Computed values

titanium(I) bromide (P-3m1, #164)
functional: rev-vdW-DF2
E_form: -0.76 eV atom⁻¹

lead monosulfide (R3, #146)
functional: DFT-PBE
E_form: -0.42 eV atom⁻¹
experiment: PbS (Fm-3m): formation enthalpy -100.4 kJ/mol (298 K)

lithium copper oxide (LiCuO2) (P21/c, #14)
functional: HSEsol
E_form: -1.13 eV atom⁻¹

Fr4TlIBr4 (R3m)
functional: DFT (r2SCAN)
E_form: -1.69 eV atom⁻¹